Simulation summary

[DFT (PBE)] Fe3TeO6 in No. 146, +0.75% uniaxial strain along [0001]: atomic volume = 11.4 A^3/atom